formula & symmetry & system & theory & remark & energy of substitution [eV] \\
\hline
tetragonal GaRu4Ti5 & P4/mmm, No. 123 & Ga-site Al (Al_Ga), 1 in 4 & r²SCAN & - & 0.15 \\
In8P4As3Sb & Cm & Cd substituting for In (site 7 of 8), 1 in 16 & HSE & doubtful: it includes the strain energy of another functional's geometry & 0.84 \\